Calculated properties

Formula; Space group; Case; expt.; Method; Remark; Result
monoclinic Si4GeCSn2; Cm; -; -; PET-OMAD-S (machine-learned potential); -; "shear modulus (Hill average) 42.96 GPa; Young's modulus (Hill average) 109.4 GPa; highest zone-centre vibration of the computed cell 654.9 cm⁻¹; energy of mixing from Si2GeSn and Si2CSn in the Cm structure 3.473 meV/atom; Poisson's ratio (Hill average) 0.273; longitudinal speed of sound in a polycrystal 5.610 km/s"
(001)-oriented orthorhombic ZnSn2O5 surface; Cmcm; film thickness 10.4 Å; -; LAK; -; calculated band gap 1.2 eV
(11-20)-oriented rhombohedral Si3C surface; R3m; film thickness 9.9 Å; -; DFT (LDA); -; density of states within about 0.2 eV of the Fermi level 0.306 states/eV per atom
CdTiBr3Cl3; -; 2D form; -; DFT (PBEsol); -; "mean distance to the nearest neighbour 2.437 Å; height between the outermost atoms 3.019 Å; lattice constant a 6.454 Å; lattice constant b 6.653 Å; mean distance from Cl to its 2 nearest neighbours 2.506 Å; mean distance from Br to its 2 nearest neighbours 2.614 Å"
(101)-oriented L10 CoPt surface; P4/mmm; film thickness 10.9 Å; bulk CoPt (phase not stated): band gap = 0 eV (metallic, no gap); DFT (PBE); -; calculated band gap 0.0 eV
hexagonal La2O3; -; -; formation enthalpy = -428.6 kcal/mol (hexagonal, 298 K); vdW-DF-cx; doubtful: it includes the strain energy of another functional's geometry; energy of formation -3.7 eV per atom
(001)-oriented tetragonal MnFeAl2Sn2 surface; P-4m2; film thickness 12.0 Å; -; DFT (PBEsol); -; work function 4.6 eV
SbGaSe2Te; R3m; -; -; revPBE+D3(BJ); -; density of states within about 0.2 eV of the Fermi level 0.149 states/eV per atom
rhombohedral Au4Al; R-3m; gallium-on-aluminum substitution (Ga_Al), 1 in every 7 substituted; -; DFT (PBEsol); -; "lattice constant a 2.979 Å; lattice constant c 32.71 Å; mean distance from the doped site to its 12 nearest neighbours 2.817 Å; change in volume per atom 0.073 %"
rhombohedral LiAc4HgGe2; R-3m; aluminum-on-mercury substitution (Al_Hg), 1 in every 4 substituted; -; DFT (r2SCAN); doubtful: the cells may differ in a second way, such as a distortion that only some of them made, so their differences needn't come from the stated change; substitution energy 0.4 eV
(11-20)-oriented hexagonal RbBa2PCl2 surface; P-6m2; film thickness 4.5 Å; -; DFT (PBE); -; ionization potential 3.0 eV
(001)-oriented scheelite CaWO4 surface; -; film thickness 5.8 Å; -; DFT (PBE); -; surface energy 0.4 J/m²
(11-20)-oriented rhombohedral NaBiS2 surface; R-3m; film thickness 6.0 Å; -; DFT (LDA); -; electron affinity 4.3 eV
orthorhombic TaWMoN3; Pmn21; -; -; WC; -; density of states within about 0.4 eV of the Fermi level 0.446 states/eV per atom
rhombohedral CaMgGe2Si2; R3m; -; -; DFT (PBE); doubtful: it includes the strain energy of another functional's geometry; energy of formation -0.2 eV per atom
(100)-oriented tetragonal CeCu2Ge2 surface; I4/mmm; film thickness 4.2 Å; -; DFT (PBEsol); doubtful: it includes the strain energy of another functional's geometry; surface energy 1.5 J/m²